Compound  Symmetry  Case  Functional  Vibrational energy ħω of H in the fixed host (lower of two modes across the path) [meV]  Vibrational energy ħω of H in the fixed host (higher of two modes across the path) [meV]
CoSi (cobalt monosilicide)  P2$_{1}$3  H diffusing interstitially, H surrounded by 1 Co and 2 Si at the rate-determining saddle point for three-dimensional diffusion  r2SCAN  165  261